First-principles data

Within PBEsol, Hg2InGa4 (space group C2/m) is found to have a Hg-site bond length averaged over the 10 nearest neighbours of 3.095 angstrom.